Calculations on Sr2NpN3 in No. 36 with r2SCAN meta-GGA yield a separation of the two highest valence bands in the VBM spin channel of 0.27 eV.

With r2SCAN meta-GGA, we obtain for Pt2Te in No. 194 a volume-specific absorption cross-section σ_abs/V of a small sphere in H₂O (400–700 nm) of 15 μm²/μm³ and a volume-specific absorption cross-section σ_abs/V of a small sphere in H₂O (700–1350 nm) of 4.1 μm²/μm³.

With r2SCAN meta-GGA, we obtain for La2NpN4 in No. 55 a hole mass along the a-axis of 8.9 m₀ and a b-axis hole mass m_h,b of 12 m₀.

Calculations on Sc2MgNi2 in P4/mbm with r2SCAN meta-GGA yield a volume-specific absorption cross-section σ_abs/V of a small sphere in H₂O (400–700 nm) of 20 μm²/μm³ and a volume-specific absorption cross-section σ_abs/V of a small sphere in H₂O (700–1350 nm) of 5.1 μm²/μm³.

With r2SCAN+rVV10, we obtain for FrPaTe3 in No. 221 an avg. Bader vol. (Fr) of 44.4 Å3, an avg. Bader vol. (Pa) of 21.9 Å3 and an avg. Bader vol. (Te) of 47.2 Å3.

Calculations on AgTe2S in No. 8 with r2SCAN+rVV10 yield a volume-specific absorption cross-section σ_abs/V of a small sphere in H₂O (400–700 nm) of 13 μm²/μm³ and a volume-specific absorption cross-section σ_abs/V of a small sphere in H₂O (700–1350 nm) of 3.3 μm²/μm³.

Calculations on Ra3Sc2S6 in No. 139 with r2SCAN+rVV10 yield a mean Bader effective charge Q_B of Ra of 1.54 e, a mean Bader effective charge Q_B of Sc of 1.82 e and a mean Bader effective charge Q_B of S of -1.38 e.

With r2SCAN meta-GGA, we obtain for PuPtH6 in No. 166 an electric field gradient V_zz at H of 1.04 ×10²¹ V/m², an EFG asymmetry (H) of 0.27, a magnitude of the H quadrupole coupling constant of 0.072 MHz and a highest-frequency H NQR line of 0.059 MHz.

Calculations on Ca2CoPt3Si4 in No. 115 with r2SCAN meta-GGA yield an electric field gradient V_zz at Ca of 1.11 ×10²¹ V/m², an EFG asymmetry (Ca) of 0.01, a magnitude of the Ca quadrupole coupling constant of 1.09 MHz, a highest-frequency Ca NQR line of 0.234 MHz, an electric field gradient V_zz at Co of -3.28 ×10²¹ V/m² and an EFG asymmetry (Co) of 0.00.

Calculations on C10H12N2O4S in No. 2 with r2SCAN+rVV10 yield a compression modulus of 14 GPa.

Calculations on Y2Pd6As3 in No. 189 with r2SCAN meta-GGA yield a width of the energy range where the principal components of Re ε differ in sign of 0.00 eV and an average interband contribution to Im(ε) in the 800–2500 nm range of 37.

Calculations on inverse Heusler Mn2CoSi in F-43m with r2SCAN meta-GGA yield an interband contribution to ε_2 at 3 eV of 20 and an interband contribution to ε_2 at 5 eV of 8.5.